clean RuAl(110) surface, C atom (bonded to H, 2 C and Ni, and to Ru of the surface; one of 2 alike) of intact adsorbed NiCp2, at a coverage of 1.00/nm² by RPBE ΔSCF on r2SCAN+rVV10 geometries (remark: its lab check passed, but had no case like this; partly dissociated, with a bond stretched by over 18%) → E_B(C 1s) (E_F = 0, calibrated to one experimental line) 284.27 eV
amorphous Ta₂O₅ with 4.7×10¹⁴ OH/cm², reaction C4H10O3P* + H2O → BuPO3H2 + OH* at a full inhibitor layer of butylphosphonic acid (bound by BuPO3H2 + OH* → PC4H10O3* + H2O; 4.7 per nm²), in-plane cell area 1.27 nm², pressure of the gas 10 Pa by transition-state theory on r2SCAN+rVV10 (remark: this method missed its lab check on layers' densities and losses; a higher saddle may lie on the way; no saddle was found; one patch of a glass that a learned potential made; the barrier from the intact adsorbed state is unknown; the reference surface relaxed to a lower form; the slab has a lower form) → log10 of the reactive sticking coefficient at 250 °C -9.3
the reaction Si(CH3)(OC(CF3)(CHC(CF3)(O)))* → hfac* + SiCH3* on Ir(111), hfac: hexafluoroacetylacetonate by r2SCAN+rVV10//rev-vdW-DF2 (remark: the same calculation in rev-vdW-DF2 missed its lab check) → activation energy (E_a) relative to the adsorbed reactant state 0.68 eV
SiGe (F-43m) with Sb on 3.7% of the Ge sites (8.7×10²⁰ cm⁻³), ordered alloy, periodic array of neutral dopants, at the undoped r2SCAN lattice, no spin-orbit coupling by DFT (r2SCAN) (remark: the same calculation in HSE06 missed its lab check) → Fermi level position with respect to the valence band edge (E_F − E_v) 1.019 eV, electron effective mass from the plasma frequency 0.379 m0, bare plasma frequency ω_p 1.78 eV
dangling bond on an As atom back-bonded to one As, one Ga and one In, near the interface between Al₂O₃ and In₀.₅Ga₀.₅As(001) terminated by As, site in In₀.₅Ga₀.₅As, distance to interface 2 = 1.3 Å, lower (001) face with As termination, next to Al₂O₃ by hybrid DFT (HSE06) (remark: one site in one model; one charge is only metastable; this method failed its lab check on Si and SiC) → E_T,vert(0→-1) − E_V(In₀.₅Ga₀.₅As) 0.38 eV, lattice relaxation energy following the vertical 0 → -1 transition 0.55 eV, mass-weighted displacement ΔQ between charge states 0 and -1 5.0 amu^½ Å
hafnium diboride (No. 191), vacancy-mediated Cu diffusion, replacing hafnium, with a hafnium-site vacancy as its partner by DFT (r2SCAN) (remark: not checked against measurements; may not be converged with the cell's size) → solute–vacancy binding energy (positive = attractive) -0.18 eV
MoSi2 (I4/mmm), randomly placed Mo vacancies, 12.2 per 100 lattice sites, or 37% of the Mo sites, atoms at rest, averaged over directions by LDA + Kubo-Greenwood on PBEsol geometries (remark: not checked against measurements; the true value may be far higher, owing to localization; the host has few or slow carriers, so it may be off severalfold; many defects may have changed form on relaxing) → electrical resistivity in the T → 0 limit 407 uOhm cm, residual resistivity per unit defect concentration 33 μΩ cm per % of sites
amorphous InGaZnO4 of low density (5.53 g/cm³), Ga atom (with a share of the trapped electrons; neighbours O at 1.92, 1.92 and 1.96 Å; nearest metal Zn at 2.51 Å; 1.74 Å from the defect) at an O vacancy (charge 0; the missing O was bonded to 1 In, 2 Ga and 1 Zn; nearest metals Zn at 1.5 Å, Ga at 1.7 Å, Ga at 2.3 Å, In at 2.4 Å and Ga at 3.7 Å) by LAK on r2SCAN geometries (remark: such values missed their lab check; a learned potential made the glass) → ⁷¹Ga quadrupole coupling constant (C_Q) 16.8 MHz, EFG asymmetry parameter η 0.37
Si etch reaction in which OH⁻(aq) accompanied by N(CH₃)₄⁺(aq) cleaves the Si-Si bond of the model cluster Si(SiH₃)₂(OH)-SiH₃, 3 additional explicit water molecules, 1 M preassociated etchant, associative pathway by r2SCAN-D4/SMD//B3LYP-D4 (remark: this method missed its lab check) → G_rel of the reactant complex (RC) at 25 °C, with the infinitely separated reactants set to zero -25.7 kJ mol⁻¹, relative Gibbs energy of TS1 (Si-O formation, 25 °C, separated reactants taken as zero) 28.5 kJ mol⁻¹, Gibbs free energy of the first intermediate (adduct) relative to the separated reactants at 25 °C 5.1 kJ mol⁻¹, ΔG‡ of TS2 (Si–Si scission, 25 °C) measured from the separated reactants 24.1 kJ mol⁻¹, ΔG(separated reactants → Int2) at 25 °C, with the bond cleaved and a new substituent on the central atom -4.2 kJ mol⁻¹, ΔG(separated reactants → H-transfer TS3) at 25 °C -11.6 kJ mol⁻¹
AlB2-type TaB2 (P6/mmm), averaged over orientations, single crystal with fully diffuse surfaces by RPBE + a Boltzmann size-effect model (remark: not checked against measurements; its bulk resistivity comes from a calculation that missed its lab check) → 295 K resistivity of a 5 nm-thick film 17.6 uOhm cm, 295 K resistivity of a 10 nm-thick film 14.6 uOhm cm, 295 K resistivity of a 20 nm-thick film 13.1 uOhm cm, 295 K resistivity of a 50 nm-thick film 12.3 uOhm cm
wurtzite gallium nitride (No. 186), As incorporated on the Ga sublattice, charge-neutral by HSE06 (partly with r2SCAN force constants) + T-matrix (remark: not checked against measurements) → resonant frequency of phonon–defect scattering 3.2 THz
amorphous In-Ga-Zn oxide (In:Ga:Zn = 1:1:2), Zn atom (bonded to 4 O; 2.92 Å from the defect) at interstitial H (charge -1; as H on metal; nearest metals In at 1.8 Å, In at 1.9 Å, Zn at 2.2 Å, Zn at 2.9 Å and Zn at 3.2 Å) by HSE06 on r2SCAN geometries (remark: such values missed their lab check; a learned potential made the glass; usually not the lowest form at this charge; includes a lasting rearrangement of the glass) → nuclear quadrupole coupling constant C_Q of ⁶⁷Zn 23.1 MHz